Computed values

With r²SCAN+rVV10, we obtain for a Cl atom (in Cl3Si; bonded to Si; one of 2 alike) of the adsorbed product of the step SiCl3* → SiCl2* + Cl* (earlier: Si2Cl6 dissociates at its bond to SiCl3; SiCl3 = trichlorosilyl) on bare wurtzite ZnO(10-10) surface (areal coverage of 0.75 per square nanometer) (remark: the product may have lower forms) a r(Cl-Si) of 2.05 Å and a vertical distance above the highest heavy atom of the adsorbate-free surface of 3.4 Å.